Computed values

iron cobalt nickel boride (Fe2CoNiB4) (Pm), neutral vacant Co site, 32-atom cell, from the pure elements by DFT-PBE => formation enthalpy 1.81 eV
titanium sulfide (TiS) (P-6m2), (11-20) face, 8.2 Å film by DFT-PBE => mean nearest-neighbor separation 2.431 Å, z_max − z_min of the slab's atomic positions 6.912 Å, closest atom–atom distance 2.401 Å
SnSi2CGe2 (P3m1), substitutional Bi impurity at the Sn site, 1 in 4 by DFT (LDA) (remark: doubtful: the moment doesn't fit the electron count, so bands are partly filled on this k-mesh) => calculated energy gap between occupied and unoccupied states 0.000 eV
CsKBr2, (11-20) film, about 7 Å thick by PBE0@PBE => ionization energy 6.72 eV
gadolinium yttrium aluminum oxide (GdYAl2O6) (R32) by HSEsol => largest atomic spin magnetic moment 6.856 μ_B
Ti5C2N3(010) slab (Immm), 8.5 Å film by MACE-MPA-0 (machine-learned potential) => surface energy 1.73 J/m2
ordered SnS0.5Se1.5 (Pm), 2D slab, 1 layer by PBE+D3(BJ) => cleavage energy 0.35 J/m2
4Hb-TaSe2 (P63/mmc), sheet, 2 layers by rev-vdW-DF2 (remark: doubtful) => E_vac − E_F 5.60 eV
hafnium tantalum silicide (HfTaSi) (Fmmm) by SevenNet-l3i5 (machine-learned potential) => minimum optical phonon frequency ω_min at the Γ point (imaginary modes negative) 84.97 cm⁻¹
ordered Sn0.25Si0.5Ge0.25 (R3m) by DFT-PBE => density ρ 4.122 g/cm³, mean nearest-neighbor separation 2.479 Å, cell parameter a 4.128 Å, c-axis length 20.27 Å, mean interatomic distance between silicon and its 4 nearest neighbouring atoms 2.531 Å, mean interatomic distance between germanium and its 4 nearest neighbouring atoms 2.482 Å
α-Sc by DFT-PBEsol => density of electronic states g(E) within roughly 0.2 eV on either side of the Fermi level 2.023 states/eV per atom, mean carrier speed at the Fermi energy 2.260 10⁵ m/s
Ge2CO2 (I-4m2) by MACE-MPA-0+D3(BJ) (machine-learned potential) (remark: without LO-TO splitting) => top zone-centre optical mode 662 cm⁻¹
P2Se3 (P21/c), 2D slab, 2 layers by PBE+D3(BJ) => mean nearest-neighbor separation 2.305 Å, thickness between the outermost atoms 7.853 Å, mean interlayer spacing ⟨d⟩ 4.879 Å
Sc2GaN3 (P-3m1), Zr substituting for Sc, 1 in 8 by DFT-PBE => calculated widest gap in the density of states around E_F 0.700 eV, calculated energy gap between occupied and unoccupied states 0.000 eV
ordered MgZnSi0.5Ge0.5O4 (Cm) by DFT-PBE => electron band mass 0.33 m₀
hafnium zirconium carbide (HfZrC) (Pmn21), (100) face, 10.0 Å film by DFT-PBEsol => density of electronic states g(E) within roughly 0.2 eV on either side of the Fermi level 0.681 states/eV per atom
NbWS4, V substituting for Nb in a sheet, 1 in 6 by DFT-PBEsol => density of electronic states g(E) within roughly 0.4 eV on either side of the Fermi level 0.439 states/eV per atom
hafnium niobium oxide (HfNbO4) (Pmmn), (010) face, 7.2 Å film by DFT-PBE => ionization energy 3.31 eV
Li-Ag-In-Bi compound Li4Ag2InBi (R3m) by DFT-PBEsol => density of electronic states g(E) within roughly 0.4 eV on either side of the Fermi level 0.258 states/eV per atom
SnGeSi (P3m1) by vdW-DF-cx => calculated electronic band gap 0.00 eV
ordered Hf0.5Zr0.5SiO4 (I-4m2) by revPBE (remark: doubtful: it includes the strain energy of another functional's geometry) => formation enthalpy -2.90 eV atom⁻¹
Hf2SSe3 (Pm) by rev-vdW-DF2 => formation enthalpy -1.44 eV atom⁻¹
ordered Si0.25Ge0.75(11-20) slab (R3m), 4.0 Å film, hydrogen-capped by HSE06@PBE => calculated lowest direct band-gap energy E_dir 2.758 eV
ordered Hf0.5Ti0.5O2 (C2/m) by DFT-PBEsol => cell parameter a 10.77 Å, b-axis lattice constant 3.885 Å, c-axis length 7.754 Å, density ρ 6.377 g/cm³, mean nearest-neighbor separation 1.961 Å, angle between the a and c axes of the conventional cell 111.2 °; vs measured: Hf0.5Ti0.5O2 (Pbcn): density 7.21 g/cm³